First-principles data

* 4H-carborundum, V$_{\mathrm{C}}$-P$_{\mathrm{C}}$ pair, 4H polytype, -1 charge state, C site with 4 Si neighbors at 1.88–1.90 Å: r2SCAN meta-GGA (remark: such values missed their lab check) initial-state C 1s BE shift vs. pristine bulk (one atom at 3.3 Å from the defect center, lower-valued of 2 distinct environments there) -0.16 eV, initial-state ΔE$_{B}$(C 1s) w.r.t. perfect crystal (one atom at r = 3.3 Å from defect center, higher-valued of 2 site types at this r) -0.03 eV